First-principles data

Ti(NMe2)4 adsorbed on fluorinated bixbyite In2O3(111), with 3.4 bridging F per nm², adsorbed without dissociation, 0.56/nm² by r2SCAN+rVV10 (remark: a bond of the surface opens) => net Bader charge of the adsorbate 0.31 e, ΔE_vac on adsorption -1.18 eV
Ru(cyclo[CCHCHCHCH]) adsorbed on Ru/Si-terminated CsCl-type RuSi(110) precovered with 14.4 Si per nm², periodic surface cell of 0.97 square nanometres by rev-vdW-DF2 (remark: the surface itself rearranges; the layer rearranges into a higher form than its reference, and a lower one may exist; an adsorbed state may be short-lived) => net Bader charge of the adsorbate -1.17 e, ΔΦ (after minus before adsorption) -0.46 eV, upper end of the adsorbate's harmonic vibrational spectrum 3150 cm-1